V₄InAlC₂ (space group No. 187); DFT-r2SCAN; mean density of states in a window of roughly ±0.2 eV centred on EF: 0.602 states/eV per atom
TiSnPt₂Se₈ (space group No. 8), two-dimensional (2D) nanosheet, 1 ML; mBEEF; E_vac − E_VBM: 5.78 eV
TeAs₂ (space group No. 164), neutral point defect V_{As} (site 1 of 3), supercell size: 63 atoms; HSE06+D3(BJ) (remark: doubtful); total spin magnetic moment of the cell: 0.500 μ_B; largest local magnetic moment (spin contribution): 0.023 μ_B
La₄Ag₃Zn (space group No. 123); DFT-PBEsol; mean density of states in a window of roughly ±0.4 eV centred on EF: 1.035 states/eV per atom
YNiGa (space group No. 62), neutral point defect Ni_{Y}, supercell size: 24 atoms; DFT (LDA); mean density of states in a window of roughly ±0.4 eV centred on EF: 0.691 states/eV per atom
Zr₂AuZn (space group No. 123); DFT-PBEsol; enthalpy of formation: -0.40 eV per atom
ScZr₂Au₆(100) (space group No. 12), 6.5-Å-thick slab; HSE12s; calculated bandgap: 0.00 eV
Co₃Ag₃Cu (space group No. 160); DFT-PBEsol; total magnetic moment per atom: 0.71 μB/atom
Ta₈Au(110) (space group No. 139), 20.4-Å-thick slab; DFT-HSE06; mean density of states in a window of roughly ±0.2 eV centred on EF: 0.736 states/eV per atom
NiAgCu₂(112̄0) (space group No. 166), 5.2-Å-thick slab; DFT-HSE06; calculated bandgap: 0.00 eV
Pd4Ag2Cu3 (space group C2/m), neutral Ag vacancy, 36-atom cell; DFT-PBEsol; mean density of states in a window of roughly ±0.4 eV centred on EF: 0.639 states/eV per atom
Ba₆PtAu₂P (space group No. 146), neutral point defect V_{Au} (site 2 of 2), supercell size: 40 atoms; DFT-r2SCAN; mean outward displacement of first-shell atoms from the defect site: 0.059 Å; largest displacement of a host atom: 0.123 Å
1T-HfTe₂, point defect Mg_{Hf}, doped with 25% magnesium; rVV10; mean density of states in a window of roughly ±0.4 eV centred on EF: 0.497 states/eV per atom
Nb₄W₃ (space group No. 166), point defect Ta_{Nb} (next to 5 Nb and 3 W), substituted fraction x = 1/16; DFT-HSE06; mean density of states in a window of roughly ±0.4 eV centred on EF: 0.727 states/eV per atom
MgAl₄O₇ (space group No. 15), point defect Zn_{Al} (site 2 of 2), substituted fraction x = 1/16; HLE17; total spin magnetic moment of the cell: 1.001 μ_B; largest local magnetic moment (spin contribution): 0.334 μ_B
Y₃FeAl₃Sn₂(101̄0) (space group No. 189), 6.2-Å-thick slab; DFT-HSE06; calculated bandgap: 0.00 eV
Ca₅S₄Se (space group No. 12); PBEsol+D3; calculated min. direct gap: 2.689 eV
zinc-blende AlAs (space group F-43m); HSE06@PBE; calculated bandgap: 2.09 eV [lab value: band gap = 2.15 eV (300 K)]
Y₂Ni₂Sn(010) (space group No. 71), 5.6-Å-thick slab; v2-sregTM; E_vac − EF: 3.83 eV
Rb2NaRhBr6 (space group P-3m1); DFT-PBEsol (remark: without LO-TO splitting); highest optical phonon frequency at Γ: 253 1/cm
TaNbInC (space group No. 187); DFT-PBEsol; enthalpy of formation: -0.50 eV per atom
CuGeF₆ (space group No. 2), neutral point defect V_{Cu}, supercell size: 32 atoms; DFT-r2SCAN; total spin magnetic moment of the cell: 5 μ_B; largest local magnetic moment (spin contribution): 1.204 μ_B
SrPtSb(112̄0) (space group No. 187), 6.8-Å-thick slab; r2SCAN+SOC; E_vac − EF: 3.79 eV
VNi (space group No. 129); PET-OMat-S (machine-learned potential); lowest zone-centre optic mode frequency (negative when imaginary): 184.8 1/cm